DFT results

AgAl4 in C2/m by PET-MAD-S 1.6 (machine-learned potential) -> energy of formation 0.0 eV per atom
PtFeCo5Ni in Immm by PET-OMat-S (machine-learned potential) -> energy of formation 0.0 eV per atom
WMo2S3Se3 in Cm by rev-vdW-DF2 (remark: doubtful: it includes the strain energy of another functional's geometry) -> energy of formation -0.8 eV per atom
InTe in P-6m2, sheet, 1 layer by optB86b-vdW (remark: doubtful: it includes the strain energy of another functional's geometry) -> energy of formation -0.2 eV per atom